First-principles data

formula	space group	system	method	remark	result
the fcc Ir(111) / MnP-type PtSi(010) junction	-	listed from the bottom up, matched at 15:3 surface cells, strained by up to 2.9%, each crystal's close-packed rows turned from the last one's by 4°	PBEsol + spin-orbit coupling + Landauer transport	the same calculation in r2SCAN missed its lab check on sharp joins of pure metals; an idealized interface	AR 1.86 fΩ m²; mean electron reflection probability for incidence from the lower Ir 83.3 %; mean electron reflection probability for incidence from the upper PtSi 27.1 %; Landauer conductance per unit cross-sectional area 0.2963 ×10¹⁵ S/m²
carbon (C)	Fd-3m	coherent (111) twin boundary, 3% out-of-plane tensile strain, with work against the resulting constant stress counted in the energy	LDA on r2SCAN geometries	not checked against measurements	fault energy per unit area 19.5 mJ/m²
an isolated pair of neutral Mo and Ir atoms	-	lowest electronic state found	scalar-relativistic r2SCAN	-	E(HOMO) at a distance of 0.8 Å -3.34 eV; E(HOMO) at a distance of 0.9 Å -3.38 eV; E(HOMO) at a distance of 1 Å -3.86 eV; E(HOMO) at a distance of 1.1 Å -4.11 eV; E(HOMO) at a distance of 1.2 Å -3.50 eV; E(HOMO) at a distance of 1.3 Å -3.69 eV
N_O in low-density a-InGaZnO4 (5.53 g/cm³)	-	at an O site originally bonded to Ga at 1.88 Å, Zn at 1.99 Å, Ga at 2.02 Å, In at 2.31 Å, Fermi level at the conduction band minimum, against ½N2 and ½O2	DD-PBE0	a learned potential made the glass; not checked against measurements, and a related check on crystals missed; one site in one model	ΔEf (charge +1) 5.54 eV; ΔEf (charge -1) 3.07 eV